Calculated properties

With r2SCAN, we obtain for an O atom (bonded to 1 In and 2 Ga; 3.67 Å from the defect) at an O vacancy holding two H (charge 0; as two H on metals; the missing O was bonded to 2 In and 1 Ga; nearest metals Ga at 1.8 Å, In at 2.3 Å, In at 2.4 Å, Ga at 3.2 Å and Ga at 3.4 Å) in low-density amorphous InGaZnO4 (5.24 g/cm³) (remark: such values missed their lab check; a learned potential made the glass) a ¹⁷O C_Q of 5.09 MHz and an EFG asymmetry parameter η of 0.24.